heavily germanium-doped β-Ga2O3 (C2/m) with dopants occupying 4.17% of the gallium sites (1.6×10²¹ atoms/cm³), dopants: neutral and periodic, site neighbors: 4 O, lattice: undoped r2SCAN, site symmetry: m, SOC: off
functional: r²SCAN
remark: the same calculation in HSE06 missed its lab check; another form is close in energy, and other methods may prefer it
optical effective mass along a (undoped host with as many electrons in rigid bands): 0.501 m_e
optical effective mass along b (undoped host with as many electrons in rigid bands): 0.479 m_e
optical effective mass normal to a and b (undoped host with as many electrons in rigid bands): 0.475 m_e

β polymorph of Ga2O3 (C2/m) with 6.3×10²⁰ tungsten atoms per cm³ in place of 1.67% of its gallium atoms, dopants: neutral and periodic, site neighbors: 6 O, lattice: undoped r2SCAN, site symmetry: m, SOC: off
functional: r²SCAN
remark: the same calculation in HSE06 missed its lab check; dopant states pin the Fermi level, so the carrier count is an estimate
optical effective mass along a (undoped host with as many electrons in rigid bands): 0.317 m_e
optical effective mass along b (undoped host with as many electrons in rigid bands): 0.317 m_e
optical effective mass normal to a and b (undoped host with as many electrons in rigid bands): 0.304 m_e